| Compound | Functional | Remark | Theoretical direct gap E_g,dir [eV] |
|---|---|---|---|
| kesterite Cu₂GeTe₄Zn | revM11 | doubtful | 4.742 |